DFT-HSE06 gives the (001) surface of Zr2TiRh3 (Immm) (21.9 Å film) (remark: doubtful: it includes the strain energy of another functional's geometry) a surface energy of 1.63 J m-2.

DFT-r2SCAN predicts that the (100) facet of Cd$_5$S$_3$Se$_2$ (Immm) (d$_{slab}$ = 3.9 Å) has a calculated min. direct gap of 2.132 eV.